Simulation summary

According to r2SCAN+rVV10, TlSnF3 (R-3) has a mass density of 6.44 g/cm^3, an E$_{hull}$ (compound itself excluded from the hull) of 19 meV atom⁻¹ and a cohesion energy of 3.93 eV per atom.

At the DFT (PBE) level, TlHg$_3$O$_2$F$_3$ (Cm, no. 8) shows an E$_f$ of -1.01 eV per atom.

According to DFT (PBE), Cs$_2$CuF$_5$ (I4/mmm, no. 139) has a mass density of 3.91 g/cm^3, an E$_{hull}$ (compound itself excluded from the hull) of -49 meV atom⁻¹ and a cohesion energy of 3.51 eV per atom.

According to DFT (PBE), YNiGe (Pnma, no. 62) has an atomic volume of 17.9 Å³/atom.

According to DFT (r2SCAN), Cu3Ru4O12 (Im-3) (no spin) has an atomic volume of 10.3 Å³/atom.

At the DFT (r2SCAN) level, Sc$_2$Ir$_5$AlB$_2$ (P4/mbm, no. 127) shows a mass density of 13.78 g/cm^3, an E$_{hull}$ (compound itself excluded from the hull) of -77 meV atom⁻¹, a cohesion energy of 6.97 eV per atom and an electronic density of states at the Fermi level N(E$_F$) of 0.09 per eV per atom.

According to DFT (PBE), lutetium bromide (R$\bar{3}$, no. 148) has an atomic volume of 39.6 Å³/atom.

According to DFT (PBE), YPdB$_4$ (Cmmm, no. 65) has an atomic volume of 10.6 Å³/atom.

According to DFT (PBE), full-Heusler Fe2TaAl (Fm-3m) has a net magnetic moment μ of 0.00 μ_B/atom.

According to DFT (r2SCAN), MoPt2-type VPt2 (Immm) has a bulk modulus B of 271 GPa.

According to r2SCAN+D4, I$_5$Br$_2$Cl (P1, no. 1) has a mass density of 4.23 g/cm^3 and an E$_{hull}$ (compound itself excluded from the hull) of 36 meV atom⁻¹.

According to hybrid DFT (HSE06), half-Heusler ZrCoSb has a theoretical bandgap of 1.58 eV.